| compound | space group | system | method | ΔE relative to the Cm ordered structure (40% unlike pairs) [meV/atom] |
|---|---|---|---|---|
| Mg3Cd2ZnSe6 | P1 | P1 chemical order, 50% hetero-pairs | SevenNet-0+D3(BJ) (machine-learned potential) | -2.946 |